Compound  System  Method  Remark  Energy gain on capture of a free H atom (positive if bound), Fermi level at the a-InGaZnO4 valence band maximum [eV]  Binding energy of H relative to a free H atom (positive if bound), Fermi level at midgap of amorphous InGaZnO4 [eV]  E_bind of H (isolated-atom reference, positive = stable against loss of the atom), E_F at the amorphous InGaZnO4 CBM [eV]
missing O atom with H added, near the boundary of amorphous SiO2 on amorphous InGaZnO4  d_int = 3.3 Å (in a-InGaZnO4, from interface #1)  HSE06  one site in one model; includes a wider rearrangement of the stack; a lower structure may be missing; the passivant doesn't stay bonded at the defect; its depth differs with its charge; not checked against measurements  5.12  3.81  2.50